1. zirconium diboride [P6/mmm], migration of the Au interstitial: r2SCAN (remark: not checked against measurements) relative energy of the true interstitial configuration, referenced to the most stable configuration with the atom on a host site 4.65 eV
2. TiSi [Pnma], W migration by the interstitial mechanism, axes b < c < a: RPBE on r2SCAN geometries (remark: not checked against measurements) relative energy of the true interstitial configuration, referenced to the most stable configuration with the atom on a host site 0.78 eV
3. Ta5N6 [P6_3/mcm], migration of the In interstitial: optB86b-vdW on r2SCAN geometries (remark: not checked against measurements) relative energy of the true interstitial configuration, referenced to the most stable configuration with the atom on a host site 0.00 eV